First-principles data

We ran DD-PBE0 on V_O in amorphous In-Hf-Zn-O (In:Hf:Zn = 3:1:2 at. ratio) (EF at the CBM, referenced to ½O2) (remark: a learned potential made the glass; not checked against measurements) and found that its standard deviation over sites of the formation energy (charge +2) is 0.62 eV.